Simulation summary

Crystal & Symmetry & System & Functional & Remark & Result & observed \\
\hline
rhombohedral hexabromodisilane (SiBr$_3$) & R-3 & on the lattice of SiI3 & mTASK & doubtful & hole mass (harmonic mean over directions) 3.353 m_e & - \\
orthorhombic K$_2$PdS$_2$ & Cmc2$_1$ & - & OFR2 & doubtful & hole mass (harmonic mean over directions) 1.662 m_e & - \\
Cs2PtF6 & Fm-3m & on the lattice of Cs2NiF6 & vdW-DF & doubtful & hole mass (harmonic mean over directions) 9.033 m_e & - \\
orthorhombic LaSeCl & Pmmn & - & r2SCAN+D3(BJ) & - & hole mass (harmonic mean over directions) 0.697 m_e & - \\
trigonal Sc$_6$AsN$_5$ & P31m & - & LAK & - & hole mass (harmonic mean over directions) 0.872 m_e & - \\
monoclinic Cd$_3$ZnS$_2$Te$_2$ & Pm & - & LMBJ & - & hole mass (harmonic mean over directions) 0.386 m_e & - \\
6H-SiC & P63mc & +1.8% shear strain between [11-20] and [1-100] & r2SCAN & - & hole mass (harmonic mean over directions) 0.672 m_e; energy relative to the unstrained cell 2.171 meV/atom; shear stress 3.737 GPa & unstrained SiC (6H, P63mc): hole mass = 1 m_e (single overall value) \\
triclinic C$_{22}$H$_{12}$N$_2$O$_2$S & P-1 & at 4 GPa & rVV10 & doubtful & hole mass (harmonic mean over directions) 2.886 m_e & - \\
thiourea (CH$_4$N$_2$S) phase VI & - & at 6 GPa & rVV10 & - & hole mass (harmonic mean over directions) 1.498 m_e & - \\
orthorhombic magnesium aluminate (MgAl$_2$O$_4$) & Cmce & - & HSE06 & doubtful & hole mass (harmonic mean over directions) 1.651 m_e & - \\
wurtzite GaP & P63mc & +2.25% shear strain between [1-100] and [11-20] & r2SCAN & - & hole mass (harmonic mean over directions) 0.289 m_e; energy relative to the unstrained cell 1.883 meV/atom; shear stress 1.331 GPa & unstrained GaP (zincblende, F-43m): hole mass = 0.5 m_e (300 K) \\
C5H8Te3 & C2/c & at 4 GPa & LDA & - & hole mass (harmonic mean over directions) 0.555 m_e & - \\
monoclinic LiCe$_2$OsO$_6$ & P2$_1$/c & - & r2SCAN & - & hole mass (harmonic mean over directions) 1.994 m_e; largest spin moment on one atom 0.974 μB & - \\
orthorhombic potassium aluminate & - & -0.8% biaxial strain in the (001) plane & HSE06 & doubtful & hole mass (harmonic mean over directions) 3.510 m_e & - \\
monoclinic KAuCdS$_2$ & P2/c & -0.5% uniaxial strain along [100] & PBEsol & - & hole mass (harmonic mean over directions) 0.879 m_e; energy relative to the unstrained cell 0.061 meV/atom; uniaxial stress, positive in tension -0.117 GPa & - \\
orthorhombic C$_{10}$H$_6$P$_4$O$_4$ & Fmmm & - & LDA & doubtful: the gap is so narrow that the bands may be inverted & hole mass (harmonic mean over directions) 0.199 m_e & - \\